Calculated properties

[scalar-relativistic r2SCAN] isolated neutral Hf–W atom pair, screened-to-unscreened ratio of the internuclear potential, for the lowest state found (remark: not checked against measurements; lacks spin-orbit coupling, which matters here): Coulomb screening factor for atoms 1.8 Å apart = 2.16e-05, Coulomb screening factor for atoms 2 Å apart = -5.64e-05, Coulomb screening factor for atoms 2.2 Å apart = -8.37e-05